Within r2SCAN+rVV10 and r2SCAN, RbBS2 (space group R-3c) is found to have a position of the strongest infrared absorption band of 880 cm-1, an IR intensity of the most intense mode of 1074 km/mol, a summed IR intensity ΣI_IR of 1368 km/mol and a wavenumber of the highest-lying longitudinal polar phonon of 927 cm-1.
Within r2SCAN+rVV10 and r2SCAN, Ba1 F1 Se1 (space group C2/m, no. 12) is found to have a position of the strongest infrared absorption band of 251 cm-1, an IR intensity of the most intense mode of 211 km/mol, a summed IR intensity ΣI_IR of 638 km/mol and a wavenumber of the highest-lying longitudinal polar phonon of 327 cm-1.
Ag1 S1 Se1 Y1 (space group P2_1, no. 4) was studied in r2SCAN, where its position of the strongest infrared absorption band equals 210 cm-1, its IR intensity of the most intense mode equals 265 km/mol, its summed IR intensity ΣI_IR equals 1614 km/mol and its wavenumber of the highest-lying longitudinal polar phonon equals 312 cm-1.
Within r2SCAN+U and HSE06, Mg2FeO2(BO3) (space group Pbam) is found to have a position of the strongest infrared absorption band of 1223 cm-1, an IR intensity of the most intense mode of 1531 km/mol, a summed IR intensity ΣI_IR of 7195 km/mol and a wavenumber of the highest-lying longitudinal polar phonon of 1375 cm-1.